Computed values

MgZnO2 [R-3m, rhombohedral], ordered R-3m structure with 38% unlike-atom pairs; PBE; E − E(R-3m order, 25% unlike pairs): -1.311 meV per atom